Computed values

r2SCAN run on NaBaPO4 (space group P3m1) finished: crystallographic density Dx = 4.29 g/cm^3, formation energy with respect to competing phases = -4 meV atom⁻¹, energy of cohesion = 5.41 eV/atom; vs experiment: NaBaPO4 (phase not stated): density 4.27 g/cm³ (Eu-doped)
r²SCAN+rVV10 run on Lu₂CdTe₄ (space group Fd3̄m, #227) finished: crystallographic density Dx = 6.85 g/cm^3, formation energy with respect to competing phases = 10 meV atom⁻¹, energy of cohesion = 4.18 eV/atom
r2SCAN run on Rh₂GaAs (space group Pmc2₁, #26) finished: crystallographic density Dx = 9.52 g/cm^3, energy of cohesion = 4.73 eV/atom, DOS(EF) = 0.47 per eV per atom
optB86b-vdW run on TaNbS₄ (space group P2/m, #10) finished: crystallographic density Dx = 5.81 g/cm^3, formation energy with respect to competing phases = 24 meV atom⁻¹, DOS(EF) = 0.54 per eV per atom
LDA run on MoS2 (space group P63/mmc) finished: crystallographic density Dx = 5.21 g/cm^3; vs experiment: density 5060 kg/m³ (hexagonal, 298 K)
r2SCAN run on Ca₂SbO₃(OH)₃ (space group Pmn2₁, #31) finished: crystallographic density Dx = 3.89 g/cm^3, formation energy with respect to competing phases = -2 meV atom⁻¹, energy of cohesion = 4.62 eV/atom
r²SCAN+rVV10 run on NaWO₂N (space group P2₁2₁2₁, #19) finished: crystallographic density Dx = 7.30 g/cm^3, formation energy with respect to competing phases = 56 meV atom⁻¹, energy of cohesion = 5.75 eV/atom
optB86b-vdW run on AlPS₄ (space group P222, #16) finished: crystallographic density Dx = 2.07 g/cm^3, formation energy with respect to competing phases = 26 meV atom⁻¹
PBEsol run on Heusler ScPd2In (space group Fm-3m) finished: crystallographic density Dx = 9.08 g/cm^3, DOS(EF) = 0.50 per eV per atom
r2SCAN run on RbLaO₂ (space group R3̄m, #166) finished: crystallographic density Dx = 5.38 g/cm^3, formation energy with respect to competing phases = -102 meV atom⁻¹, energy of cohesion = 5.41 eV/atom
r2SCAN run on YF₃ (space group R3̄c, #167) finished: crystallographic density Dx = 2.94 g/cm^3; vs experiment: YF3 (Pnma): density 5.069 g/cm³
r2SCAN run on MgNi₂P₂ (space group I4/mmm, #139) finished: crystallographic density Dx = 5.16 g/cm^3, formation energy with respect to competing phases = 21 meV atom⁻¹, energy of cohesion = 4.15 eV/atom, DOS(EF) = 0.41 per eV per atom
LDA run on Ti₂VAu (space group P4₂/mmc, #131) finished: crystallographic density Dx = 9.64 g/cm^3, DOS(EF) = 0.74 per eV per atom
r2SCAN run on CaPb₂Sn (space group P4/mmm, #123) finished: crystallographic density Dx = 8.28 g/cm^3, formation energy with respect to competing phases = 24 meV atom⁻¹, energy of cohesion = 3.13 eV/atom, DOS(EF) = 0.22 per eV per atom
r2SCAN run on KAsF₆ (space group R3̄, #148) finished: crystallographic density Dx = 3.43 g/cm^3, formation energy with respect to competing phases = -250 meV atom⁻¹, energy of cohesion = 3.77 eV/atom
r2SCAN run on K₂PbF₆ (space group P31c, #159) finished: crystallographic density Dx = 4.39 g/cm^3, formation energy with respect to competing phases = 12 meV atom⁻¹, energy of cohesion = 3.70 eV/atom